Simulation summary

formula  system  functional  ionization potential [eV]
BiSbSe2Te  sheet  SCAN  5.83